Within r2SCAN+rVV10, the reaction O-SiMe3* + Ti(OiPr)4 → O-Ti(OiPr)3* + SiMe3(OiPr) (inhibitor's displacement; following O-H* + SiMe3(NMe2) → O-SiMe3* + HNMe2; the grafted Si is bonded to one O of the surface) on α-cristobalite SiO2(101) with 4.9 single silanols per nm² (1.63 nm² cell) (remark: not checked against measurements; a higher saddle may lie on the way; a lower path may exist) is found to have a barrier height referenced to the adsorbed state of 2.12 eV, a relative energy of the transition state (zero = separated reactants) of 0.67 eV, a reverse barrier height with respect to the products in their adsorbed state of 1.53 eV and an energetic span of the reaction path, desorption included (largest rise from any state to a later one) of 2.12 eV.